Computed values

Formula & Space group & System & Functional & Remark & Result & measured \\
\hline
trigonal ZrTi₂N₃ & P3̄m1 & N-site P (site 4 of 4), 1 out of 24 & vdW-DF2 & - & density of states within about 0.4 eV of the Fermi level 0.420 states/eV per atom & - \\
BaGe2 & Pnma & Tl substituting for Ge (site 1 of 3), 1 in 32 & DFT-HSE06 & - & calculated widest gap near the Fermi level 0.608 eV; calculated gap between filled and empty levels 0.000 eV & undoped BaGe2 (orthorhombic, Pnma): band gap 1.0 eV \\
triclinic Mg₃CdZn₂Te₆ & P1 & Te-site Sb (site 5 of 6), 1 out of 24 & optPBE-vdW & doubtful: it includes the strain energy of another functional's geometry & substitution energy 1.99 eV & - \\
(001) cubic CdHfF₆ surface & Fm3̄m & 4.2 Å thick film & DFT-r2SCAN & - & electron affinity 4.49 eV & - \\
monoclinic SbSI & C2/m & neutral native Sb interstitial, 36 atoms per supercell, pure elements as reference & rVV10 & doubtful & defect formation energy 1.91 eV & - \\
monoclinic Pt₄S₂Se₃Te₃ & Cm & 2D form, 1 ML & rVV10 & - & energy of formation -0.26 eV per atom & - \\
NbPd9Al2 & P4/mmm & Au substituting for Pd (site 2 of 4), 1 in 36 & DFT-r2SCAN & - & substitution energy 0.08 eV & - \\
cubic Pd₃In & Pm3̄m & In-site W, 1 out of 8 & DFT-r2SCAN & - & lattice constant a 3.990 Å; mean distance from the doped site to its 12 nearest neighbours 2.749 Å; change in volume per atom -1.082 % & - \\
monoclinic MgZn₅S₄Se₂ & Cm & Zn-site Ga (site 4 of 5), 1 out of 10 & DFT-r2SCAN & - & lattice constant a 20.49 Å; lattice constant b 3.924 Å; lattice constant c 6.418 Å; mean distance from the doped site to its 4 nearest neighbours 2.512 Å; change in volume per atom 1.743 % & - \\
tetragonal RhAu₂Zn₃ & P4/mmm & neutral Au-on-Rh antisite, simulation box of 24 atoms & DFT-r2SCAN & - & density of states within about 0.4 eV of the Fermi level 0.277 states/eV per atom & - \\
monoclinic Zn₂Ge₂SbAs₃ & C2 & - & DFT-HSE06 & - & calculated band gap 0.80 eV & - \\
(001) orthorhombic SnGeO₄ surface & Pmmm & 9.8 Å thick film & HSE03 & - & electron affinity 5.32 eV & - \\
Fe₅Rh & - & (100) slab, ~13 Å thick, outermost Fe replaced by Cu & DFT-PBEsol & - & mean distance to the nearest neighbour 2.452 Å; height between the outermost atoms 11.68 Å; distance from a replaced site to the nearest atom of the rest of the film 2.458 Å & - \\
(112̄0) rhombohedral Po surface & R3̄m & 11.9 Å thick film & DFT-PBEsol & - & surface energy 0.38 J/m² & - \\
orthorhombic Mg₅VRh₆ & Cmmm & - & PET-MAD-S 1.6 (machine-learned potential) & - & energy of formation -0.56 eV per atom & - \\
(101) tetragonal ScCr₂Ga₄ surface & I4/mmm & 11.8 Å thick film & SOGGA & doubtful: it includes the strain energy of another functional's geometry & surface energy 1.83 J/m² & - \\
hexagonal SrPt₃Ga₂ & P6/mmm & - & DFT-PBEsol & - & density of states within about 0.4 eV of the Fermi level 0.295 states/eV per atom & - \\
trigonal VHf₂Se₆ & P3̄1m & - & rVV10 & - & volume 24.1 Å³ per atom & - \\
ScAlO3 perovskite & Pnma & H substituting for O (site 1 of 2), 1 in 24 & DFT-PBEsol & - & net spin moment of the cell 1 μB; largest spin moment on one atom 0.290 μB & - \\
trigonal Pt₂Ni₂Cu₂Al₉ & P3̄m1 & Al-site Sn (next to 6 Ni), 1 out of 27 & GAM & - & substitution energy 0.35 eV & - \\
tetragonal MgCdZn₂O₄ & I4̄ & O-site As, 1 out of 16 & SevenNet-l3i5 (machine-learned potential) & - & substitution energy 4.63 eV & - \\
monoclinic Sc₅SiSe₃S & Cm & - & DFT-r2SCAN & - & bulk modulus 87 GPa & - \\
YBiO2I2 & P4mm & neutral I vacancy (next to 1 Bi, 8 I, 4 O and 4 Y), 24-atom cell, from the pure elements & rVV10 & - & defect formation energy 3.70 eV & - \\
Sc2NbPt9 & P4/mmm & - & SOGGA11 & - & density of states within about 0.4 eV of the Fermi level 0.402 states/eV per atom & - \\
orthorhombic HfCuGaAl & Pmmm & Ga-site Zn, 1 out of 8 & DFT-r2SCAN & - & lattice constant a 3.935 Å; lattice constant b 3.949 Å; lattice constant c 4.039 Å; mean distance from the doped site to its 12 nearest neighbours 2.794 Å; change in volume per atom -0.009 % & - \\
triclinic InGa₄BP₆ & P1 & neutral Ga-site vacancy (site 2 of 4), simulation box of 24 atoms & DFT-HSE06 & - & calculated widest gap near the Fermi level 0.993 eV; calculated gap between filled and empty levels 0.000 eV & - \\
cubic MgRh₂Si & Fm3̄m & - & DFT-HSE06 & - & calculated band gap 0.00 eV & - \\
trigonal MoCrC₂ & P3̄m1 & Cr-site vanadium (site 1 of 2), 1 out of 8 & DFT-r2SCAN & - & substitution energy -0.91 eV & - \\
MoTlOCl₄ & - & O-site P in a sheet, 1 out of 4 & DFT (LDA) & - & net spin moment of the cell 3 μB; largest spin moment on one atom 0.861 μB & - \\
orthorhombic MoWAu₄ & Amm2 & - & WC & - & density of states within about 0.4 eV of the Fermi level 0.797 states/eV per atom & - \\
(110) cubic TiV₂Ru surface & F4̄3m & 10.6 Å thick film & vdW-DF-cx & - & density of states within about 0.2 eV of the Fermi level 1.210 states/eV per atom & - \\
monoclinic TaW₃SSe₇ & Cm & neutral W-site vacancy (next to 2 S and 4 Se), 24 atoms per supercell, pure elements as reference & HSE06+D3(BJ) & doubtful: it includes the strain energy of another functional's geometry & defect formation energy 5.52 eV & - \\